Calculated properties

formula, space group, case, method, result
tetragonal CHN, I4mm, at 1 GPa, HSE06+D3, volume change -11.15 %
Fe4 Ga2 Ni1, R-3m, "+1.5% biaxial strain in the (0001) plane, other dimensions held", DFT (r2SCAN), DOS near E_F (about ±0.2 eV) 0.502 states/eV per atom; spin polarization near the Fermi level -27.14 %; largest atomic spin magnetic moment 2.667 Bohr magnetons; strain energy 6.336 meV per atom; ⟨σ_∥⟩ (tension positive) 5.572 GPa